- orthorhombic Pca2_1 ZrO2 with Y and Si on 12.5% and 6.25% of the cation sites and compensating V_O on 3.12% of the O sites, σ = 0, Zr26Y4Si2O62 SQS (one configuration), monodomain, direction 1 = longest axis, direction 3 = +P defined from the fluorite structure: DFT (r2SCAN) (remark: not checked against measurements) C44 55 GPa, C55 56 GPa, C66 83 GPa
- zinc-blende GaAs [F-43m], Pt on Ga's site, charge -2, spin 1/2, about Cs symmetry, nucleus: As with 4 Ga at 2.45 to 2.47 Å, 6.1 Å from the atom with the most spin, mean of 2 alike: DD-PBE0 on HSE06 geometries ⁷⁵As NQCC -12.9 MHz, Voronoi atomic spin population ρ 0.024 electrons
- step in which adsorbed NH2 and adsorbed O react to give adsorbed NH and adsorbed OH on Rh(100): rev-vdW-DF2 (remark: this method missed its lab check; the barrier may be too low, as DFT didn't follow the whole path) E_act vs. separately adsorbed reactants 0.53 eV
- SiHCl3(a) → SiHCl2(a) + Cl(a) on Si-terminated t-MoSi2(112) predosed to a coverage of 19.4 Mo atoms/nm², surface cell area 1.24 nm²: harmonic transition-state theory on optB88-vdW//rev-vdW-DF2 (remark: the same calculation in rev-vdW-DF2 missed its lab check on clean surfaces' barriers; the surface itself rearranges; the layer rearranges into a lower form than its reference; a pose with a barely broken bond is lower; an adsorbed state may be short-lived; no saddle was found on the path; further bonds break past the saddle) log10 of the reverse reaction rate per site in s⁻¹ at unit coverages and 300 °C -17.6
- cobalt aluminide (CoAl) [#221], under uniaxial strain perpendicular to (100), in-plane lattice parameters fixed: DFT (r2SCAN) (remark: run without spin, though a magnetic state lies lower at the highest stress) volume change at 18% tensile strain 18.0 %, volume change at 21% tensile strain 21.0 %, volume change at 24% tensile strain 24.0 %, volume change at 27% tensile strain 27.0 %
- bare W(110) surface, N atom (bonded to H and 2 C, and to W of the surface) of intact adsorbed HNMe2, 0.88 nm⁻² coverage: r²SCAN on r²SCAN+rVV10 geometries ground-state q_Bader(N) -1.21 e, final-state Bader charge of N, including the core-hole charge -1.24 e, increase in the adsorbate's Bader electron population with the core hole (an overestimate of the charge transfer) 0.41
- a-InGaZnO (In:Ga:Zn = 5:1:6), O atom (neighbours Ga at 2.00 Å (which has 5 O), Zn at 2.01 Å (4 O), In at 2.06 Å (4 O), Zn at 2.06 Å (4 O); 1.72 Å from the defect) at an O vacancy (charge +2; the missing O was bonded to 2 In and 2 Zn; nearest metals Zn at 2.2 Å, In at 2.2 Å, Zn at 2.6 Å, In at 2.6 Å and Ga at 3.3 Å), broadening of 1 eV, energy axis shifted so the ZnO peak matches experiment: LAK with a full core hole on r²SCAN geometries (remark: not checked against measurements; a learned potential made the glass) O K-edge peak absorption cross section (single peak) 1.27 Mb
- Ir monomer at an A step (square microfacet) on Al(111): r²SCAN+rVV10 (remark: the adatom is metastable, as it's lower once it enters or rearranges the surface) ΔE(terrace → step foot) -1.615 eV
- the aqueous cleavage of the Si-N bond of Si(CH3)(NH2)2-NHSiH3 (a cluster model of SiCN) by water (helped by NH3), 3 further explicit waters, etchant at 1 mol/L, associative path: r²SCAN-D4/SMD//B3LYP-D4 (remark: this method missed its lab check; in ωB97M-V/SMD it lies below a neighboring minimum, so is no barrier from that side) Gibbs free energy of the first transition state (Si-O bond formation and H transfer) relative to the separated reactants at 25 °C 61.6 kJ mol⁻¹, Gibbs free energy change from the isolated reactants to the second transition state (hydrogen transfer) at 25 °C 58.7 kJ mol⁻¹, Gibbs free energy of TS3 (H transfer) relative to the separated reactants at 25 °C 28.8 kJ mol⁻¹, ΔG‡ of TS4 (H transfer) measured from the separated reactants at 25 °C 23.6 kJ mol⁻¹, relative free energy ΔG of the Si–N bond-breaking transition state TS5 at 25 °C (separated reactants taken as zero) 17.2 kJ mol⁻¹
- substrate-free HfO2 film with a thickness of 6 cation layers, cut parallel to the (100) plane of the polar Pca21 crystal, polar axis c, 1×2 cell, bare, doped with 1 Nb for Hf and 1 N for O per 51 Å² cell, dopants in the middle layers: one-shot HSE06 on r²SCAN+rVV10 orbitals and geometries (remark: not checked against measurements; the doped film is only metastable; the k-mesh can miss a band edge) higher of the two faces' vacuum levels minus the valence band edge energy 8.44 eV, ionisation energy on the lower-vacuum-level side 8.34 eV, electron affinity referenced to the higher of the slab's two vacuum levels 3.79 eV, electron affinity of the surface with the lower vacuum level 3.68 eV, theoretical E_g (counting any surface states) 4.66 eV
- wurtzite Zn0.67Mg0.33O with Se on 4.17% of the anion sites, stress-free, one quasi-random Zn32Mg16O46Se2 cell: DFT (LDA) (remark: not checked against measurements) square of the thickness-mode electromechanical coupling factor k_t 12.6 %
- copper (Cu) [#225], Co_Cu–F_Cu defect pair, 108-site supercell, 4.05 Å apart on lattice sites 3.57 Å apart, no shared host neighbours: DFT (r2SCAN) (remark: a lower filling of the d orbitals may be missing) local magnetic moment on Co 1.86 μ_B, local magnetic moment on F 0.00 μ_B
- carbon (C) [#227], interstitial C (C_i), charge +1, D2 but nearly D2d symmetry, local vibrational mode: the highest of 2, mainly a stretch of C-C: DFT (r2SCAN) change in harmonic wavenumber when the defect's carbon-12 atom is replaced by carbon-13 -36.4 1/cm, harmonic isotope shift ν(¹³C) − ν(¹²C) for one C neighbor 1.28 Å from the defect's C -36.1 1/cm
- Nb_5 cluster on the bare buckled-dimer Ge(100) surface in its p(2×2) cell: r²SCAN+rVV10 (remark: this method missed its lab check; reactions weren't searched for, so a lower one may exist) ΔE (surface-bond-breaking vs lowest-energy intact configuration) -0.52 eV
- added oxygen atom in amorphous ZrB2, in one cell, at the highest saddle of the easiest endless path, with nearby atoms B 1.42, Zr 2.08, Zr 2.09, Zr 2.65 Å away: DFT (r2SCAN) (remark: a learned potential made the glass) AIM charge of O -1.47 e, approximate partial volume of O 6.8 Å^3, largest displacement of any host atom (here B) 0.61 Å
- ZrN (100) surface, bare before adsorption, with 28.6 × 10¹⁴ F atoms/cm² adsorbed, 0.84 nm² surface cell: RPBE//r²SCAN+rVV10 (remark: a rebuilt layer, which a real surface needn't reach; its electronic state is in doubt; the slab may be too thin) φ 5.45 eV, work-function difference, modified minus unmodified surface 3.32 eV